First-principles data

r2SCAN + spin-orbit coupling gives Y3MnInS7 [P63] a magnetocrystalline anisotropy constant of -0.058 MJ/m³ and a magnetocrystalline energy of -0.095 meV per magnetic atom. r2SCAN+U gives NiIrO4 [No. 13] a principal component of the electric field gradient at the iridium site of 4.84 ×10²¹ V/m² and an asymmetry parameter of the electric field gradient at Ir of 0.72. r2SCAN meta-GGA gives a Zn contact on AlSb(001) a specific interface energy γ_i of 0.58 J m⁻². r2SCAN meta-GGA predicts that MgAuZn [Cmcm] has a first (lowest) plasmon energy of 10.11 eV. r2SCAN with HSE06's shift predicts that melt-quenched amorphous As0.14Te0.34Se0.52 has a calculated optical band gap E_g from the Tauc plot of 1.119 eV and a n at 1550 nm of 3.169. r2SCAN + spin-orbit coupling gives FeNi6Pd2 [No. 12] a m_L(Fe) with the spin axis along [1 0 0.83] of 0.056 μ_B, a m_L(Pd) with the spin axis along [1 0 0.83] of 0.025 μ_B, an orbital moment μ_L of Fe for b-axis magnetisation of 0.054 μ_B and an orbital moment μ_L of Pd for b-axis magnetisation of 0.027 μ_B. r2SCAN meta-GGA gives HfAuSi [No. 12] an asymmetry parameter of the electric field gradient at Hf of 0.32, a principal component of the electric field gradient at the gold site of -9.07 ×10²¹ V/m² and an asymmetry parameter of the electric field gradient at Au of 0.56. r2SCAN+rVV10 predicts that LiAuI6 [No. 2] has an absolute value of the nuclear quadrupole coupling constant of gold of 99.9 MHz and a highest ν_NQR(Au) of 52.4 MHz. r2SCAN+rVV10 gives Ba2OS [Pmn21] a per-axis rms displacement of Ba atoms from equilibrium at 298 K of 0.107 Å, a per-axis rms displacement of O atoms from equilibrium at 298 K of 0.126 Å and a per-axis rms displacement of S atoms from equilibrium at 298 K of 0.106 Å. r2SCAN+rVV10 predicts that TaNi3(010) deposited on NbBO4(110) has an interfacial dipole of -1.89 eV. r2SCAN meta-GGA predicts that WRh6Pt [C2/m] has a principal component of the electric field gradient at the tungsten site of 2.40 ×10²¹ V/m², a principal component of the electric field gradient at the platinum site of -1.52 ×10²¹ V/m² and an asymmetry parameter of the electric field gradient at Pt of 0.88. r2SCAN+U gives NaV4O10 [No. 2] an electron mass 5° off the [110] direction of 3.6 m_0 and an electron mass 16° off the [1−10] direction of 8.9 m_0. r2SCAN + spin-orbit coupling predicts that Ba2Sc2O5 [No. 123] has a relaxation-time-normalized electrical conductivity of the undoped crystal parallel to the a axis at 900 K of 6e-05 ×10¹⁸ per Ω m s and an intrinsic c-axis conductivity normalised by the relaxation time τ at 900 K of 3e-05 ×10¹⁸ per Ω m s. r2SCAN + spin-orbit coupling gives Ti3CrPt12 [No. 123] a magnetocrystalline anisotropy constant of -0.53 MJ/m³ and a magnetocrystalline energy of -0.80 meV per magnetic atom. r2SCAN + spin-orbit coupling gives MgCo5Al4 [No. 123] a magnetocrystalline anisotropy constant of 0.20 MJ/m³ and a magnetocrystalline energy of 0.048 meV per magnetic atom. r2SCAN+rVV10 gives Ca6AuN [No. 12] an absolute value of the nuclear quadrupole coupling constant of nitrogen of 0.180 MHz and a highest ν_NQR(N) of 0.159 MHz.